Within r²SCAN, Pr1 Rh2 Sn4 [Pnma] is found to have a mean Bader basin volume (Pr) of 20.8 Å³, a mean Bader basin volume (Rh) of 21.2 Å³ and a mean Bader basin volume (Sn) of 21.9 Å³.
Within r²SCAN, Ti3V2Zn [P4/mmm] is found to have a colour CIELAB (L*) of 75, a colour CIELAB (a*) of 2, a colour CIELAB (b*) of -1 and a colour CIELAB (C*) of 3.
Ge1 Ir4 Ti1 Zn2 [P4/mmm] was studied in r²SCAN, where its quadrupole coupling size (Ge) equals 3.01 MHz and its highest NQR line (Ge) equals 0.501 MHz.
Within r²SCAN shifted to the HSE06 gap+SOC, Tl3Pb2SbS6 [C2/m] is found to have a refractive index at long wavelengths of 3.54, an electronic permittivity of 12.6, a refractive index at 589 nm of 3.39, a birefringence at long wavelengths of 0.176, a birefringence at 589 nm of 0.375 and an onset of direct absorption at 1 per μm of 0.88 eV.
Within r²SCAN+rVV10, Br6 Tl3 Zr1 [P2_1/c] is found to have a volume of 33.2 Å³/atom.
As12 Ru4 Y1 [Im-3] was studied in r²SCAN, where its states at the Fermi level per eV per atom of its element (Y 4d) equals 0.12, its states at the Fermi level per eV per atom of its element (Ru 4d) equals 0.41, its states at the Fermi level per eV per atom of its element (As 4s) equals 0.011 and its states at the Fermi level per eV per atom of its element (As 4p) equals 0.37.
Within r²SCAN, CaGaAl2 [Pnma] is found to have an absorption of a small sphere in water (400 to 700 nm) of 10 μm²/μm³ and an absorption of a small sphere in water (700 to 1350 nm) of 4.6 μm²/μm³.
Pb2InTaO6 [C2/m] was studied in r²SCAN shifted to the HSE06 gap+SOC, where its refractive index at long wavelengths equals 2.40, its electronic permittivity equals 5.77, its refractive index at 589 nm equals 2.51, its birefringence at long wavelengths equals 0.033, its birefringence at 589 nm equals 0.044 and its Abbe number equals 17.
Cu1 O4 Pb3 [Cmcm] was studied in HSE06, where its theoretical least direct gap equals 2.67 eV and its theoretical band gap with spin-orbit coupling equals 2.59 eV.
Within r²SCAN, In1 Nb3 O24 P6 [R3] is found to have an elastic constant (C15) of 0.5 GPa.
Within r²SCAN+rVV10, Ba2 Bi6 Pd1 [P-3m1] is found to have a bulk modulus of 48 GPa.
Cl4 Cs1 Na1 Sr1 [P2_1/m] was studied in r²SCAN+rVV10, where its mean electron effective mass equals 0.47 m_e.